Simulation summary

formula & case & method & remark & result \\
\hline
the reaction Al(C2H5)3F* → Al(C2H5)3* + F* on Al-terminated Al3Ta(110) & - & r²SCAN+rVV10//rev-vdW-DF2 & this method puts whole depositions too far uphill & ΔE_rxn (species adsorbed separately) 0.00 eV \\
wurtzite-structure GaN containing 25 at.% magnesium and 25 at.% tin relative to total cations & 0 GPa, Ga24Mg12Sn12N48 quasirandom supercell, single configuration & PBEsol & not checked against measurements; the gap is narrow, which makes responses unsure & basal-plane static dielectric constant at fixed strain 11.43; clamped static relative permittivity along the c axis 12.96 \\